Calculated properties

| crystal | system | functional | remark | energy change on adsorption of the intact molecule (negative if bound) [eV] |
|---|---|---|---|---|
| TiN (100), bare | HfCl4 adsorbed on a full inhibitor layer of butanethiol (bound by BuSH → C4H9S* + ½ H2; 5.6 per nm²), less one molecule per cell,, 1.78 nm² supercell | r2SCAN+rVV10 | not checked against measurements; the reference layer relaxed to a lower form | -0.34 |
| amorphous HfO2 with 6.7 OH per nm² | tetrakis(dimethylamido)zirconium adsorbed, 1.19 nm² cell | optB88-vdW//r2SCAN+rVV10 | not checked against measurements; one patch of a glass that a learned potential made | -1.16 |
| a-Si3N4 with 4.3 NH2/nm² and 4.3 NH/nm² | tetrakis(ethylmethylamido)hafnium adsorbed, 2.33 nm² supercell | optB88-vdW//r2SCAN+rVV10 | not checked against measurements; one patch of a glass that a learned potential made; the slab has a lower form | -1.36 |
| dried a-SiO2 substrate with strained Si exposed at the surface and free OH at 1.4 groups/nm² | MoO2Cl2 adsorbed on a full inhibitor layer of aniline (bound by aniline → C6H6N* + H*; 1.4 per nm²), less one molecule per cell,, 1.45 nm² supercell | r2SCAN+rVV10 | not checked against measurements; one patch of a glass that a learned potential made; the slab has a lower form | -0.85 |
| bare Cu(111) surface | butanethiol adsorbed, 0.88 nm² supercell | r2SCAN+rVV10 | - | -1.14 |
| amorphous Al2O3 with 7.2 OH per nm² | Mo(CO)6 adsorbed on a full inhibitor layer of ethanethiol (bound by EtSH + OH* → C2H5S* + H2O; 4.5 per nm²), less one molecule per cell,, 1.11 nm² cell | optB88-vdW//r2SCAN+rVV10 | not checked against measurements; one patch of a glass that a learned potential made; the slab has a lower form | -0.83 |
| bare Ru(0001) | (cyclopentadienyl)tris(dimethylamido)hafnium adsorbed on a full inhibitor layer of hexafluoroacetylacetone (enol) (bound by Hhfac → C5HO2F6* + ½ H2; 2.5 per nm²), less one molecule per cell,, 1.57 nm² cell | optB88-vdW//r2SCAN+rVV10 | not checked against measurements | -2.29 |
| bare Ir(111) surface | MoOCl4 adsorbed, 1.02 nm² supercell | rev-vdW-DF2//r2SCAN+rVV10 | this method missed its lab check on desorption; a lower, reacted state exists; the adsorbed molecule has a nearly broken bond | -2.78 |
| bare Pt(111) surface | bis(tert-butylimido)bis(dimethylamido)molybdenum adsorbed, 1.07 nm² supercell | RPBE//r2SCAN+rVV10 | not checked against measurements; its electronic state is in doubt | 0.94 |
| bare W(110) surface | tetrakis(dimethylamido)hafnium adsorbed on a full inhibitor layer of 1,2,4-triazole (bound by triazole → C2H3N3*; 2.7 per nm²), less one molecule per cell,, 1.48 nm² supercell | optB88-vdW//r2SCAN+rVV10 | not checked against measurements | -1.81 |